Simulation summary

Task: estimate the PBEsol result for the (10-10) surface of TiS [P63/mmc] (5.5 Å film).
Answer: average DOS within approximately ±0.2 eV of the Fermi level 0.636 states/eV per atom